Simulation summary

compound	case	method	remark	result
WCl6 adsorbed on bare anatase TiO2(101)	coverage 0.86 per nm², intact	r²SCAN+rVV10	at best metastable, as a reacted form is lower in r2SCAN+rVV10	shortest bond length between an Cl atom of the adsorbate and an Ti atom of the surface 2.92 Å; largest W-Cl bond length change upon adsorption -0.039 Å
clean C54-TiSi2(001) with adsorbed ClF3	coverage 0.64 per nm², reacted: split into Cl (on Ti) and 3 × F (on Ti), 3 Cl-F bonds opened	rev-vdW-DF2	the thin slab distorts; the surface is metastable, as it has a lower form	shortest bond length between an Cl atom of the adsorbate and an Ti atom of the surface 2.25 Å
SiCl4 adsorbate on the Si/Ti-terminated Ti5Si3(0001) facet	-	rev-vdW-DF2	the program warned about an electronic state; some starts fell apart, so it may be short-lived	closest Cl(ads)–Ti(surf) contact 2.40 Å; closest Si(ads)–Ti(surf) contact 2.74 Å; longest Cl-Si bond length in the adsorbate 2.41 Å
clean TiN(100) with adsorbed Cl2	coverage 0.86 per nm², reacted: split into 2 × Cl (on Ti), 1 Cl-Cl bond opened	RPBE	-	shortest bond length between an Cl atom of the adsorbate and an Ti atom of the surface 2.35 Å